DFT results

When Ca₂Zr₃O₈ in C2/m is calculated with hybrid DFT (HSE06), the theoretical energy band gap is 5.40 eV.
When Mn₆Al₅Si₆ in I4/mmm is calculated with r2SCAN+rVV10, the theoretical energy band gap is 0.00 eV.